Calculated properties

Q: What does r²SCAN give for Al substituting for Zn (next to 1 Se and 3 Te) in HgZn3SeTe3 (Amm2) (1 in 12)?
A: The lattice constant a is 4.353 Å, the lattice constant b is 8.676 Å, the lattice constant c is 12.31 Å, the mean distance from the doped site to its 4 nearest neighbours is 2.612 Å and the change in volume per atom is 1.092 %.

Task: estimate the r²SCAN result for NbRhPtZn (I-4m2).
Answer: density of states within about 0.4 eV of the Fermi level 0.444 states/eV per atom

Task: estimate the HSE result for InGa2P2As (Imm2).
Answer: shear modulus (Hill average) 44.69 GPa, Young's modulus (Hill average) 112.0 GPa, Poisson's ratio (Hill average) 0.253, longitudinal speed of sound in a polycrystal 5.349 km/s, transverse speed of sound in a polycrystal 3.075 km/s and elastic Debye temperature 358.1 K

Task: estimate the HSE result for neutral tellurium on the germanium site (site 1 of 3) in monoclinic ordered Sn₀.₅Ge₀.₅Te (C2) (36-atom cell).
Answer: computed gap between filled and empty levels 0.000 eV

Q: What does SevenNet-0 (machine-learned potential) give for a neutral Li interstitial in RbGeSbBr6 (P312) (27-atom cell, from the pure elements) (remark: doubtful: the cell's symmetry or starting geometry may have kept it from a lower structure)?
A: The formation energy is -1.94 eV.

Q: What does GGA-PBEsol give for a (100)-oriented surface of tetragonal FeCoNi₃ (I4mm) (3.7 Å film)?
A: The work function is 4.50 eV.

Task: estimate the GGA-PBEsol result for a bismuth atom occupying a germanium lattice site (site 1 of 5) in monoclinic Sn₃Si₅C₃Ge₅ (Pm) (1 in 10).
Answer: substitution energy 1.82 eV

Q: What does HSE give for a neutral vacancy on the sulfur sublattice (site 6 of 8) in trigonal Cd₃Hg₂Zn₃S₈ (P3m1) (48-atom cell)?
A: The computed widest gap near the Fermi level is 1.417 eV and the computed gap between filled and empty levels is 1.417 eV.

Task: estimate the optPBE-vdW result for a (110)-oriented surface of tetragonal Cs₅HF₄ (I4/m) (13.4 Å film).
Answer: electron affinity 1.46 eV

Q: What does r²SCAN give for a neutral vacancy on the nickel sublattice (site 4 of 5) in tetragonal ordered Ni₇Ga₀.₅Al₀.₅ (P4/mmm) (32-atom cell, from the pure elements)?
A: The formation energy is 1.71 eV.

Q: What does r²SCAN give for a zirconium atom occupying a scandium lattice site in tetragonal LaSc₂Zn (P4/mmm) (1 in 16)?
A: The density of states within about 0.4 eV of the Fermi level is 1.113 states/eV per atom.

Q: What does DSH give for a titanium atom occupying an aluminum lattice site in tetragonal ordered In₀.₈Al₀.₂Sb (I4̄) (1 in 4) (remark: doubtful: the run may have ended in a false, metastable or unconverged electronic or spin state)?
A: The computed widest gap near the Fermi level is 0.789 eV, the computed gap between filled and empty levels is 0.225 eV and the largest spin moment on one atom is 0.669 μB.

Task: estimate the r²SCAN result for a (010)-oriented surface of monoclinic LaCoC₂ (Cc) (8.1 Å film).
Answer: electron affinity 2.82 eV

Task: estimate the r²SCAN result for a sheet of Mo2S2SeTe (Cm) (2 layers) (remark: doubtful).
Answer: electron affinity 4.87 eV

Q: What does HSE give for a neutral vacancy on the germanium sublattice (site 2 of 4) in orthorhombic ordered Sn₀.₁₂₅Ge₀.₆₂₅Si₀.₂₅ (Amm2) (32-atom cell)?
A: The computed gap between filled and empty levels is 0.000 eV.

Q: What does PET-OMat-S (machine-learned potential) give for a silver atom occupying a germanium lattice site in tetragonal MoGe₂ (1 in 18)?
A: The substitution energy is 1.79 eV.

Q: What does r²SCAN+rVV10 give for a neutral Mg interstitial in Ti6Rh7Al16 (Fm-3m) (29-atom cell, from the pure elements)?
A: The formation energy is 0.01 eV.

Task: estimate the MS1 result for a germanium atom occupying a phosphorus lattice site (site 1 of 6) in rhombohedral In₄Ga₃P₆As (R3m) (1 in 18) (remark: doubtful: the moment doesn't fit the electron count, so bands are partly filled on this k-mesh).
Answer: net spin moment of the cell 0.555 μB and largest spin moment on one atom 0.063 μB

Task: estimate the r²SCAN result for a tungsten atom occupying a hafnium lattice site (next to 2 C and 1 N) in orthorhombic Hf₄CN (Cmmm) (1 in 16).
Answer: density of states within about 0.4 eV of the Fermi level 0.397 states/eV per atom

Q: What does PBEsol+DMFT give for rhombohedral Ru₂CoNi₂Al₃ (R3m)?
A: The largest lasting moment of a d shell in the paramagnet is 1.741 μB and the largest instantaneous moment of a d shell is 1.952 μB.

Task: estimate the HSE result for a (101̄0)-oriented surface of rhombohedral MgHfSn₂ (R3̄m) (8.6 Å film).
Answer: computed band gap 0.00 eV

Task: estimate the r²SCAN result for a (010)-oriented surface of orthorhombic V₃W₂Mo₃ (Immm) (4.4 Å film).
Answer: mean distance to the nearest neighbour 2.476 Å, distance between the film's outermost nuclei 2.241 Å and shortest distance between two atoms 2.379 Å

Q: What does PET-OMat-S (machine-learned potential) give for a (110)-oriented surface of tetragonal Mg₃Sc₄Rh (P4/mmm) (11.5 Å film)?
A: The surface energy is 1.01 J/m2.

Task: estimate the HSEsol result for a (001)-oriented surface of monoclinic ScSeS (C2/m) (15.1 Å film).
Answer: ionization energy 5.64 eV